Calculated properties

At the MACE-MPA-0 (machine-learned potential) level, KRb2MoSe4 (I-42m, tetragonal) (remark: doubtful: the cell and its end members may not have kept one structure) shows a K3MoSe4–Rb3MoSe4 mixing energy (I-43m endmembers as reference) of -0.627 meV atom⁻¹.